Task: estimate the r2SCAN meta-GGA result for monoclinic Al2As4Ca3 (space group C2/c).
Answer: theoretical band gap Eg 1.44 eV

Task: estimate the r2SCAN+rVV10 with HSE06 band edges result for P-421m BaSe3(100) on P63mc CdS(11-20), fit 3.
Answer: valence band offset of BaSe3 with respect to CdS 0.468 eV and conduction band offset of BaSe3 with respect to CdS 0.135 eV

Task: estimate the r2SCAN+rVV10 result for ZnSb (100) (Pbca) on top of HfO2 (001) (P4_2/nmc).
Answer: work of separation 0.436 J/m2, shortest nearest-neighbour distance across the interface 2.05 angstrom and interfacial dipole energy -0.184 eV

Q: What does r2SCAN+rVV10 with HSE06 band edges give for an InGaO3 (10-12) (P6_3/mmc)/Si (111) (Fd-3m) heterostructure, lattice match 2?
A: The valence band offset of InGaO3 with respect to Si is -3.03 eV and the conduction band offset of InGaO3 with respect to Si is -0.849 eV.